Calculated properties

crystal  symmetry  theory  remark  result
YbAu  No. 221  r2SCAN+rVV10  -  magnetization M 0.0 Bohr magnetons per atom
AgCuSb₂S₄  No. 31  r2SCAN, of the electrons alone, at long wavelengths  -  double refraction 0.268; real part of the refractive index 3.331
NaLi₂Sb  No. 216  HSE06  -  calculated minimum vertical gap between the valence and conduction bands 1.99 eV
PdICl  No. 14  an independent-particle absorption spectrum (r2SCAN+rVV10, shifted to HSE06's gap)  by direct transitions alone, 0.03 eV above the indirect gap  photon energy at α = 1 × 10⁴ cm⁻¹ 1.95 eV